Computed values

| crystal | symmetry | case | method | remark | result |
|---|---|---|---|---|---|
| gaseous Se(OH)(OMe) | - | name: hydroxo(methoxo)selenium | binary-encounter-Bethe (BEB) theory on G0W0 levels//ωB97X-D3(BJ) | not checked against measurements | total ionization cross section at an incident electron energy of 10 eV 0.202 Å²; total ionization cross section at an incident electron energy of 12 eV 0.664 Å²; total ionization cross section at an incident electron energy of 15 eV 1.72 Å²; total ionization cross section at an incident electron energy of 20 eV 3.93 Å²; total ionization cross section at an incident electron energy of 30 eV 7.25 Å²; total ionization cross section at an incident electron energy of 50 eV 10.1 Å² |
| InGaZnO₄ in a low-density amorphous state at 5.24 g/cm³ | - | Ga atom (neighbours O at 1.84, 1.86 and 1.89 Å; H at 1.53 Å; nearest metal Zn at 2.85 Å; 1.53 Å from the defect) at an O vacancy with one H 3.9 Å away (charge -1; as H on metal; the missing O was bonded to 2 In and 1 Ga; the metals nearest to the vacant site are In at 1.6 Å, In at 2.0 Å, In at 2.9 Å, In at 3.5 Å and Ga at 3.5 Å) | DFT (r2SCAN) | not checked against measurements; a learned potential made the glass; metals trap two of the electrons, and in HSE06 such forms are almost never as stable as charge +1; without the cell's charged background, about 0.2 eV higher per unit of positive charge; with the core hole its sign may differ | initial-state Ga 1s core-level binding energy shift relative to the Ga average in the defect-free film 0.46 eV; initial-state ΔBE(Ga 1s) vs. the same atom without the defect -0.12 eV |
| mono-F-terminated Ge(110), one F per top-layer Ge | - | etch step (*Ge)GeF3 + Br(g) → *Ge• + GeBrF3(g) (Br• breaking the last Ge-Ge back bond; once the site has reacted with 2 F2), periodic surface cell, 1.36 nm² in area | rev-vdW-DF2//r²SCAN+rVV10 | not checked against measurements; other bonds change too | E_des of the gaseous product 0.40 eV |
| the reaction AlH(CH3)2* → AlH(CH3)* + CH3* on Al/Ni-terminated NiAl(110) precovered with 7.5 CH3 per nm² | - | 0.94 nm² cell | harmonic transition-state theory on RPBE//rev-vdW-DF2 | the barrier may be far too high, as the path may not begin at the reactant's lowest pose; counts from the reactant's rearranged layer; the top may be too high, as its layer is in a higher form than the reactant's | log10 of the probability of reaction per impinging gas molecule at 300 °C, provided the layer does not block it -17.4 |
| adsorbate-free β-Si₃N₄(0001) | - | C atom (in C8H12Pt; bonded to 3 H and Pt; C-Pt 2.05 Å) of reacted Pt(MeCp)Me3 (split into C9H15Pt (on N and Si) and H (on N)), surface concentration Γ = 0.67 nm⁻² | HSE06 ΔSCF on r²SCAN+rVV10 geometries | not checked against measurements; the surface is metastable, as it has a lower form; other products may be lower | core-level C 1s binding-energy shift (relative to C bonded to 3 H and Pt in gaseous Pt(MeCp)Me3) 0.32 eV |
| amorphous Al2O3 with 7.2 OH per nm² | - | C atom (bonded to 3 C and Hf; one of 2 alike) of intact adsorbed Hf(MeCp)2Me(OMe), coverage 0.45 per nm² | r²SCAN ΔSCF on r²SCAN+rVV10 geometries | not checked against measurements; one small patch, and a learned potential made the glass; the surface is metastable, as it has a lower form; a bond of the surface opens | core-level C 1s binding-energy shift (relative to C bonded to 3 C and Hf in gaseous Hf(MeCp)2Me(OMe)) -0.42 eV; initial-state part of the C 1s shift (relative to C bonded to 3 C and Hf in gaseous Hf(MeCp)2Me(OMe)) 0.24 eV; final-state (screening) part of the C 1s shift (relative to C bonded to 3 C and Hf in gaseous Hf(MeCp)2Me(OMe)) -0.66 eV |
| reaction Ru(cod)(CO)3* → Ru(cod)(CO)2* + CO* on Ru(0001) precovered with 1.3 cod per nm² | - | 1.59 nm² cell, cod: 1,5-cyclooctadiene | harmonic transition-state theory on rev-vdW-DF2 | this method missed its lab check on clean surfaces' barriers; no saddle, as the path falls straight to the products; may be too fast, as any rise to the separated fragments isn't counted | log10 of the probability of reaction per impinging gas molecule at 300 °C, provided the layer does not block it 0.0 |
| Mg-doped 4H-SiC (P6₃mc, 1.3×10²¹ cm⁻³, 2.78% of C sites substituted) | - | periodic array of neutral dopants, site beside 4 Si (quasi-cubic), at the undoped r2SCAN lattice, site symmetry 1, no spin-orbit coupling | HSE06 on r²SCAN geometries | not checked against measurements; another form is close in energy, and other methods may prefer it | shift of the lowest split CBM level upon doping -1.278 eV; unfolded spectral weight of the lowest component of the split conduction band minimum 13 %; ΔE of the second-lowest split CBM level (doped minus undoped) -0.078 eV; spectral weight of the second-lowest sublevel of the split CBM 15 %; dopant-induced energy shift of the third-lowest level arising from conduction-band-edge splitting 0.020 eV; percentage spectral weight of the third-lowest split CBM level 41 % |
| solid FeTi2(OiPr)9Cl | - | molecular crystal, space group P-1, 2 formula units per primitive cell, an ordered model of a disordered crystal | rev-vdW-DF2 | - | Fe-Cl bond length (avg.) 2.231 Å; Ti-O bond length (avg.) 1.994 Å; Fe-O bond length (avg.) 2.112 Å; mean bridged Fe-Ti distance 2.995 Å; mean bridged Ti···Ti interatomic distance 3.076 Å; shortest nonbonded H...H distance between molecules 2.16 Å |
| amorphous Ga-Zn oxide (Ga:Zn = 5:1) | - | Ga atom (bonded to 5 O; 3.59 Å from the defect) at an O vacancy (charge 0; the missing O was bonded to 3 Ga; nearest metals Ga at 1.6 Å, Ga at 1.7 Å, Ga at 2.1 Å, Zn at 2.8 Å and Ga at 3.0 Å) | DFT (r2SCAN) | such values missed their lab check; a learned potential made the glass | ⁷¹Ga C_Q 22.0 MHz; EFG tensor asymmetry 0.41 |
| amorphous In-Ga-Zn-O (In:Ga:Zn = 3:1:1) | - | O atom (bonded to 3 In; 2.96 Å from the defect) at an O vacancy holding two H (charge +2; as one H on metal and a hydroxyl; the missing O was bonded to 1 In and 2 Ga; nearest metals Ga at 1.9 Å, Ga at 2.2 Å, In at 2.8 Å, In at 3.4 Å and In at 3.5 Å) | DFT (r2SCAN) | not checked against measurements; a learned potential made the glass; without the cell's charged background, about 0.2 eV higher per unit of positive charge; with the core hole its sign may differ | initial-state O 1s core-level binding energy shift relative to the O average in the defect-free film -0.03 eV; initial-state ΔBE(O 1s) vs. the same atom without the defect 0.17 eV |
| m-zirconium oxide | - | Cu(Zr) defect, N↑ − N↓ equivalent to 1 μB at q = 0 and 0 μB at q = -1 | hybrid DFT (HSE06) | the spin is unsure; a lower electronic state was found; from an extrapolated curve; such values missed their lab check | lattice relaxation energy in charge state 0, starting from the relaxed structure of charge state -1 1.24 eV; Huang–Rhys factor in charge state 0, starting from the geometry of charge state -1 32 |
| hydroxylated m-HfO₂(1̄11) with terminal and bridging OH coverages of 2.3 and 2.3 nm⁻² | - | C atom (bonded to 3 H and F) of intact adsorbed CH3F, surface concentration Γ = 0.76 nm⁻² | HSE06 ΔSCF on r²SCAN+rVV10 geometries | its lab check passed, but had no case like this; less sure, as electrons probably drifted into a level that the hole pulls down | C 1s binding energy (referenced to the vacuum level of the adsorbate-free surface, calibrated to one measured line) 292.62 eV |
| Sb replacing Si at the Ti-terminated TiN(111)/C54 TiSi₂(001) coincidence interface | - | one solute atom per 1.38 nm², matched at 7:19 surface cells, rotated by 4.2°, TiN strained by -3.1% and -3.6%, with a the shortest axis and c the longest | DFT (r2SCAN) | this method missed its lab check; an idealized interface, with no sites tried inside the TiN; may not be fully relaxed; the host has moments that may be an artifact; the interface was relaxed in a higher electronic state; the conductor would break within itself first | Rice-Wang strengthening energy per solute atom (positive = strengthening, negative = embrittling), solute remaining on the TiN surface -2.03 eV; solute effect on work of separation, ΔW_sep per unit area, solute on the TiN cleavage surface -0.24 J/m2 |
| AlAs (aluminium arsenide) | F4̄3m | manganese on the aluminum sublattice at the As-core 90° Shockley partial dislocation, Burgers vector 1/6⟨112⟩, line along ⟨110⟩, glide plane (111), core structure: glide set, with the double-period reconstruction, one defect per 16.1 Å of line | dielectric-dependent r²SCAN hybrid on r²SCAN geometries | the same calculation in r2SCAN missed its lab check in Si; includes the potential of a charged line, which depends on the cell | dislocation binding energy of the defect with charge -1, positive if attractive 0.83 eV |
| Si(111), with one OH on each top Si atom | - | ordered monolayer of the silanetriol C4H12O3Si (O-H* + R-Si(OH)3 → O-Si(OH)2R* + H2O, R = butyl), 2-molecule cell, 3.13 molecules/nm² | rev-vdW-DF2 | not checked against measurements; the silanes aren't cross-linked | grafting energy per molecule from the vapour onto the ungrafted surface (favourable when negative) -1.24 eV; SAM formation energy per area vs the unfunctionalized surface and gas-phase precursor (favorable when negative) -3.9 eV/nm² |